Simulation summary

HfO2:Mg with a 3-fold V_O beside the dopant (Δμ(O) = −2 eV) / HSE / effective electron correlation energy U 0.684 eV / binding energy (BE) 1.83 eV